Simulation summary

According to GGA-PBE, Co2PtPdSi2 in #115 (+1.5% strain applied along the [001] axis) has a mean transverse normal strain of -0.374 %.

At the GGA-PBEsol level, tetragonal BaFe2As2 (-1.6% strain applied along the [001] axis) shows a mean transverse normal strain of 0.485 %.

At the GGA-PBE level, MnFeSe2 in #164 (-1.6% strain applied along the [0001] axis) shows a mean transverse normal strain of 0.484 %.

According to r²SCAN, Nb2MoN3 in #187 (-1.5% strain applied along the [1-100] axis) has a mean transverse normal strain of 0.384 %.